Computed values

[r2SCAN+rVV10] SbI4 (1 1 0) surface in P-43m: surface energy per unit area = 0.11 J/m2
[PBEsol] Ho-Sc-Hg compound HoScHg in Pnma: crystallographic density Dx = 9.51 g/cm³, density of states at the Fermi energy = 0.40 per eV per atom
[r2SCAN] Cd2Te3O8 (0 0 1) surface in C2: VBM depth below vacuum = 6.45 eV
[r2SCAN] magnesium molybdenum nitride (MgMo2N3) in P63/mmc: K0 = 286 GPa
[r2SCAN] BiSbS3 in C2/m: calculated smallest valence-to-conduction band separation at the same k-point = 1.64 eV
[TASK] platinum hafnium sulfide (Pt2HfS6) in P3m1: calculated energy band gap = 1.16 eV
[r2SCANh, of the electrons alone, at long wavelengths] SiC2 (silicon dicarbide) in P43212: refractive index anisotropy (Δn) = 0.055, RI = 3.227
[r2SCAN+rVV10] rhodium gallium antimonide (Rh5Ga5Sb) in P3m1, (0001) surface: surface energy per unit area = 0.93 J/m2
[PBEsol] tantalum oxide (Ta4O) in I4/mmm: magnetic moment = 0.00 μB/atom
[r2SCAN] neodymium magnesium antimonide (NdMgSb2) in Pbcm: root mean square Fermi velocity = 8.84 10⁵ m/s, Drude plasma frequency for E ∥ a = 0.90 eV, plasma energy along the b direction = 1.72 eV, Drude plasma frequency for E ∥ c = 5.31 eV, Drude plasma frequency anisotropy ratio at the r2SCAN level (largest over second largest of the three axes) = 3.1
[r2SCAN+rVV10] ordered Sn0.5Ge0.5Te in P21/m: BTE-calculated LTC along the a axis at room temperature using r2SCAN = 0.61 W/(m K), r2SCAN lattice thermal conductivity κL in the b direction at room temperature from the phonon Boltzmann equation = 2.95 W/(m K), c-axis lattice thermal conductivity at room temperature from the Boltzmann transport equation with r2SCAN = 1.43 W/(m K), thermal-conductivity-weighted median phonon mean free path at room temperature from r2SCAN BTE calculations = 12.2 nm, mean κ_lat at room temperature with no phonon–isotope scattering (r2SCAN phonon BTE) = 1.71 W/(m K), Γ_4ph/Γ_total of heat-carrying phonons at room temperature (r2SCAN, BTE) = 19.0 %
[r2SCAN, harmonic] rhenium ruthenium gallium germanide (ReRu2GaGe4) in P-4n2: min ω_opt(Γ) (r2SCAN, < 0 if imaginary) = 16 cm⁻¹, highest q = 0 phonon frequency from the analytic part of the r2SCAN dynamical matrix = 325 cm⁻¹, r2SCAN minimum phonon frequency ω_min over cell-doubling modes (< 0 if imaginary) = 32 cm⁻¹, r2SCAN most negative phonon frequency (0 if no imaginary modes) = 0 cm⁻¹, maximum phonon frequency (r2SCAN) = 335 cm⁻¹, mean phonon wavenumber at the r²SCAN level = 185 cm⁻¹
[Meep, on r2SCAN with the gap of HSE06] ZnIn7Ga2ON9 in Cm: WGP ER (λ = 193 nm) = 40.6 dB, wire grid polarizer transmission (193 nm) = 27 %
[r2SCAN] Ba2SrO3 in Immm, (105) surface: surface energy per unit area = 0.53 J/m2
[r2SCAN] CsLu(SeO3)Br2 in P21/c, temperature: 300: lattice thermal conductivity along the most conductive direction at room temperature (BTE, r2SCAN) = 0.64 W/(m K), mean κ_lat at room temperature with no phonon–isotope scattering (r2SCAN phonon BTE) = 0.48 W/(m K), Γ_4ph/Γ_total of heat-carrying phonons at room temperature (r2SCAN, BTE) = 27.0 %, thermal-conductivity-weighted median phonon mean free path at room temperature from r2SCAN BTE calculations = 1.2 nm, BTE-calculated LTC along the a axis at room temperature using r2SCAN = 0.64 W/(m K), r2SCAN lattice thermal conductivity κL in the b direction at room temperature from the phonon Boltzmann equation = 0.61 W/(m K)
[HSE06] aluminum rhodium oxide (Al2Rh4O9) in P-3c1: magnetic moment = 0.00 μB/atom